Calculated properties

[GGA-PBEsol] Nb2TiVO8 (Pmmm): cell volume per atom = 10.9 Å³/atom
[PBE+U] Be6GdAu3Al (R-3c): magnetic moment per atom = 0.66 Bohr magnetons per atom
[GGA-PBEsol] B1 hafnium nitride (remark: without LO-TO splitting): highest optical phonon frequency at Γ = 512 cm⁻¹
[vdW-DF2] calcium lanthanum sulfide (I-42d), +2% biaxial strain in the (001) plane, other dimensions held: harmonic mean of the directional hole effective masses = 0.857 m_0